ωB97X-D3(BJ) run on transition state of the gas-phase ligand exchange Mo((CH3)3CN)2(N(CH3)2)2 + SiH2Cl2 → MoH((CH3)3CN)2(N(CH3)2) + SiHCl2N(CH3)2, along the singlet reaction coordinate finished: Mo-N distance (breaking bond) = 2.20 Å, Mo-N Mayer bond order (breaking bond) = 0.44, Si-H distance (breaking bond) = 1.59 Å, Si-H Mayer bond order (breaking bond) = 0.59, d(Mo–H) of the forming bond = 1.91 Å, Mayer bond order of the developing molybdenum–hydrogen bond = 0.31